First-principles data

Q: What does PBEsol give for CsLa2Te3 (space group R3m)?
A: The e-ph-limited resistivity at 300 K, minimised over current direction is 54.73 μΩ cm, the ratio of the largest to the smallest principal resistivity is 68.86, the ρ_ph(77 K) from Ziman's resistivity formula is 17.37 μΩ cm, the relative temperature coefficient of the electron-phonon resistivity, d(ln ρ)/dT, at 300 K is 0.34 % per K, the Drude relaxation time at 300 K is 11.5 fs and the plasma frequency (PBEsol) is 2.29 eV.

Q: What does PBEsol give for ordered Ti₂In₀.₅Al₀.₅C (space group P-6m2)?
A: The e-ph-limited resistivity at 300 K, minimised over current direction is 8.59 μΩ cm, the ratio of the largest to the smallest principal resistivity is 5.32, the ρ_ph(77 K) from Ziman's resistivity formula is 0.90 μΩ cm, the relative temperature coefficient of the electron-phonon resistivity, d(ln ρ)/dT, at 300 K is 0.44 % per K, the Drude relaxation time at 300 K is 31.8 fs and the plasma frequency (PBEsol) is 3.61 eV.

Q: What does PBEsol give for Ti2Ge2SbTe (space group P4mm)?
A: The e-ph-limited resistivity at 300 K, minimised over current direction is 21.97 μΩ cm, the ratio of the largest to the smallest principal resistivity is 5.88, the ρ_ph(77 K) from Ziman's resistivity formula is 4.30 μΩ cm, the relative temperature coefficient of the electron-phonon resistivity, d(ln ρ)/dT, at 300 K is 0.37 % per K, the Drude relaxation time at 300 K is 17.6 fs and the plasma frequency (PBEsol) is 3.02 eV.

Q: What does r2SCAN give for WNb (space group Cmmm)?
A: The e-ph-limited resistivity at 300 K, minimised over current direction is 9.19 μΩ cm, the ratio of the largest to the smallest principal resistivity is 1.84, the electrical resistivity due to phonon scattering at 77 K, calculated with Ziman's formula and the r2SCAN functional is 1.58 μΩ cm, the temperature coefficient of resistivity (TCR) due to electron-phonon scattering at 300 K, calculated with r2SCAN is 0.37 % per K, the electron transport lifetime τ_tr at 300 K (Drude model, r2SCAN) is 9.4 fs and the unscreened plasma frequency ω_p from the r²SCAN functional is 6.79 eV.

Q: What does PBEsol give for Co₂LuSi₂ (space group I4/mmm)?
A: The e-ph-limited resistivity at 300 K, minimised over current direction is 9.56 μΩ cm, the ratio of the largest to the smallest principal resistivity is 1.81 and the resistivity of a square wire of width 8 nm at 300 K is 19.6 μΩ cm.

Task: estimate the PBEsol result for CaNiSi3 (space group I4mm).
Answer: e-ph-limited resistivity at 300 K, minimised over current direction 14.65 μΩ cm, ratio of the largest to the smallest principal resistivity 1.71, ρ_ph(77 K) from Ziman's resistivity formula 1.80 μΩ cm, relative temperature coefficient of the electron-phonon resistivity, d(ln ρ)/dT, at 300 K 0.396 % per K, Drude relaxation time at 300 K 12.1 fs and plasma frequency (PBEsol) 4.88 eV

Q: What does PBEsol give for NaMgPd2 (space group P4/mmm)?
A: The e-ph-limited resistivity at 300 K, minimised over current direction is 2.59 μΩ cm, the ratio of the largest to the smallest principal resistivity is 1.49, the ρ_ph(77 K) from Ziman's resistivity formula is 0.57 μΩ cm, the relative temperature coefficient of the electron-phonon resistivity, d(ln ρ)/dT, at 300 K is 0.35 % per K, the Drude relaxation time at 300 K is 43.8 fs and the plasma frequency (PBEsol) is 6.20 eV.

Q: What does PBEsol give for Ag₅Sr (space group P6/mmm)?
A: The e-ph-limited resistivity at 300 K, minimised over current direction is 4.70 μΩ cm, the ratio of the largest to the smallest principal resistivity is 1.99, the ρ_ph(77 K) from Ziman's resistivity formula is 1.51 μΩ cm, the relative temperature coefficient of the electron-phonon resistivity, d(ln ρ)/dT, at 300 K is 0.34 % per K, the Drude relaxation time at 300 K is 17.1 fs and the plasma frequency (PBEsol) is 6.39 eV.

Q: What does PBEsol give for NbPbS₂ (space group P6₃/mmc)?
A: The e-ph-limited resistivity at 300 K, minimised over current direction is 12.59 μΩ cm, the ratio of the largest to the smallest principal resistivity is 3.38, the ρ_ph(77 K) from Ziman's resistivity formula is 2.86 μΩ cm, the relative temperature coefficient of the electron-phonon resistivity, d(ln ρ)/dT, at 300 K is 0.37 % per K, the Drude relaxation time at 300 K is 16.1 fs and the plasma frequency (PBEsol) is 4.29 eV.

Task: estimate the PBEsol result for Pd₅MgSe (space group P4/mmm).
Answer: e-ph-limited resistivity at 300 K, minimised over current direction 17.06 μΩ cm, ratio of the largest to the smallest principal resistivity 1.73, ρ_ph(77 K) from Ziman's resistivity formula 4.29 μΩ cm, relative temperature coefficient of the electron-phonon resistivity, d(ln ρ)/dT, at 300 K 0.353 % per K, Drude relaxation time at 300 K 21.4 fs and plasma frequency (PBEsol) 3.11 eV

Task: estimate the r2SCAN result for MgIn (space group P4/mmm).
Answer: e-ph-limited resistivity at 300 K, minimised over current direction 5.06 μΩ cm, ratio of the largest to the smallest principal resistivity 1.23, electrical resistivity due to phonon scattering at 77 K, calculated with Ziman's formula and the r2SCAN functional 1.09 μΩ cm, temperature coefficient of resistivity (TCR) due to electron-phonon scattering at 300 K, calculated with r2SCAN 0.347 % per K, electron transport lifetime τ_tr at 300 K (Drude model, r2SCAN) 9.8 fs and unscreened plasma frequency ω_p from the r²SCAN functional 9.63 eV

Task: estimate the PBEsol result for PdTl (space group P6/mmm).
Answer: e-ph-limited resistivity at 300 K, minimised over current direction 6.09 μΩ cm, ratio of the largest to the smallest principal resistivity 6.06, ρ_ph(77 K) from Ziman's resistivity formula 2.94 μΩ cm, relative temperature coefficient of the electron-phonon resistivity, d(ln ρ)/dT, at 300 K 0.343 % per K, Drude relaxation time at 300 K 12.8 fs and plasma frequency (PBEsol) 5.28 eV

Q: What does PBEsol give for AlTi₂B₂ (space group P-6m2)?
A: The e-ph-limited resistivity at 300 K, minimised over current direction is 11.38 μΩ cm, the ratio of the largest to the smallest principal resistivity is 2.80 and the resistivity of a square wire of width 8 nm at 300 K is 22.2 μΩ cm.

Task: estimate the PBEsol result for Pd2CdZn (space group P4/mmm).
Answer: e-ph-limited resistivity at 300 K, minimised over current direction 2.42 μΩ cm, ratio of the largest to the smallest principal resistivity 1.76, ρ_ph(77 K) from Ziman's resistivity formula 0.62 μΩ cm, relative temperature coefficient of the electron-phonon resistivity, d(ln ρ)/dT, at 300 K 0.351 % per K, Drude relaxation time at 300 K 29.6 fs and plasma frequency (PBEsol) 6.97 eV

Q: What does PBEsol give for PaRhGa2 (space group Cmcm)?
A: The e-ph-limited resistivity at 300 K, minimised over current direction is 34.05 μΩ cm, the ratio of the largest to the smallest principal resistivity is 2.50, the ρ_ph(77 K) from Ziman's resistivity formula is 9.45 μΩ cm, the relative temperature coefficient of the electron-phonon resistivity, d(ln ρ)/dT, at 300 K is 0.35 % per K, the Drude relaxation time at 300 K is 28.4 fs and the plasma frequency (PBEsol) is 1.84 eV.

Task: estimate the PBEsol result for Li2AgSn2 (space group I41/amd).
Answer: e-ph-limited resistivity at 300 K, minimised over current direction 14.86 μΩ cm, ratio of the largest to the smallest principal resistivity 1.47, ρ_ph(77 K) from Ziman's resistivity formula 2.86 μΩ cm, relative temperature coefficient of the electron-phonon resistivity, d(ln ρ)/dT, at 300 K 0.36 % per K, Drude relaxation time at 300 K 14.5 fs and plasma frequency (PBEsol) 4.50 eV